Calculated properties

## BaCrO3 in R-3m
r²SCAN results
ΔHf: -2.65 eV atom⁻¹